Computed values

- LaOs₃Al₂ (P6/mmm): PBE formation energy -0.21 eV per atom